When a carbon dopant on an oxygen site (next to 2 Zr) in Ruddlesden-Popper ZrBa₂O₄ (#139) (1 in 20) is calculated with DFT-r2SCAN, the substitutional energy is 8.98 eV.

When Sb substituting for Nb in Rb2NbCl6 (Fm-3m) (1 in 4) is calculated with DFT-PBEsol, the substitutional energy is 1.62 eV.

When a magnesium dopant on an aluminum site (next to 3 C) in rhombohedral Al₈C₃N₄ (#166) (1 in 24) is calculated with PET-OMAD-S (machine-learned potential), the substitutional energy is 2.91 eV.

When an indium dopant on a germanium site in tetragonal CuZrGe (#139) (1 in 10) is calculated with r2SCAN+SOC (remark: doubtful: it includes the strain energy of another functional's geometry), the substitutional energy is 1.57 eV.

We ran DFT-HSE06 on Cu substituting for Mg (site 1 of 2) in beta-MgMoO4 (C2/m) (1 in 4) (remark: doubtful: it includes the strain energy of another functional's geometry) and found that its substitutional energy is 4.96 eV.

When V substituting for Ga in MnGaGe (P4/nmm) (1 in 8) is calculated with DFT-PBEsol (remark: doubtful), the substitutional energy is -0.30 eV.

When Hg substituting for Cd in wurtzite CdSe (P63mc) (1 in 18) is calculated with PET-OMat-S (machine-learned potential), the substitutional energy is 0.89 eV.

We ran MACE-MPA-0 (machine-learned potential) on a hafnium dopant on an yttrium site in tetragonal NiRuY₂ (#123) (1 in 16) and found that its substitutional energy is -0.47 eV.